hybrid DFT (HSE06) gives the (110) surface of MgY2Sc (space group P4mm) (7.4 Å film) an electron work function of 3.0 eV.
DFT (r2SCAN) gives the (101) surface of Al4Si (space group I4/m) (13.5 Å film) an electron work function of 4.2 eV.
HSE12s predicts that a (10-10)-cut slab of Sn₂Ga₃RhY₃ (about 12 Å thick, orientation given in the ordered crystal's axes, with lead in place of the outermost tin) has an electron work function of 3.5 eV.
DFT-PBEsol gives rhombohedral Al₄AgNi₃ (11-20) (space group R3m) (film 5.4 angstroms in thickness) an electron work function of 4.4 eV.